Simulation summary

PBEsol on HSE06 geometries gives K on the Zn site in B4 ZnO (charge 0, spin 1/2, about Cs symmetry, nucleus: Zn with 4 O at 1.95 to 1.98 Å, 3.32 Å from the atom with the most spin) (remark: another electronic state than HSE06's) an eQV_zz/h (⁶⁷Zn) of -1.82 MHz and an integrated spin magnetization in the atom's Voronoi volume of 0.003 electrons.